| formula | symmetry | functional | 450 nm reflectance [%] | 550 nm reflectance [%] | 633 nm reflectance [%] | 650 nm reflectance [%] |
|---|---|---|---|---|---|---|
| NdCoGe | #129 | r2SCAN meta-GGA | 41 | 40 | 44 | 45 |
| PuNi2Si2 | #139 | r2SCAN meta-GGA | 40 | 40 | 45 | 47 |
| SrBiMn2O6 | I4mm | r2SCAN+U | 12 | 11 | 22 | 22 |
| La3Ni4In4 | #71 | r2SCAN meta-GGA | 56 | 59 | 54 | 54 |
| YIrSn3 | I4mm | r2SCAN meta-GGA | 57 | 57 | 58 | 59 |
| La2CuSiN | #11 | r2SCAN meta-GGA | 36 | 32 | 36 | 36 |
| TaAl7 | #225 | r2SCAN meta-GGA | 62 | 66 | 75 | 76 |
| CaPtAs | P-6m2 | r2SCAN meta-GGA | 30 | 53 | 54 | 52 |
| Rb2K6Au2O | P-31m | r2SCAN meta-GGA | 4 | 22 | 39 | 44 |
| YNiCu2Ga | Imm2 | r2SCAN meta-GGA | 60 | 61 | 65 | 66 |
| BaPd2Si | #194 | r2SCAN meta-GGA | 46 | 44 | 57 | 60 |
| La4B2N5 | #12 | r2SCAN meta-GGA | 25 | 24 | 23 | 22 |
| Ir3Ga2Al | P4/mmm | r2SCAN meta-GGA | 42 | 45 | 48 | 49 |
| ordered MgIn0.5Ga0.5 | #123 | r2SCAN meta-GGA | 81 | 78 | 70 | 70 |
| Sc2Rh3Si5 | #15 | r2SCAN meta-GGA | 44 | 46 | 47 | 47 |
| LaY2MgN | P4/mmm | r2SCAN meta-GGA | 45 | 58 | 48 | 48 |